Computed values

Crystal  Symmetry  System  Theory  Result
Sc2RuNi  P4/mmm  at 10 GPa  vdW-DF3-opt2  cell volume per atom 14.8 Å3/atom
Sc3AsS2Se4  Cm  +1.5% uniaxial strain along [010]  r²SCAN+D3(BJ)  lowest optical phonon frequency at Γ (imaginary shown as negative) 62.55 cm^-1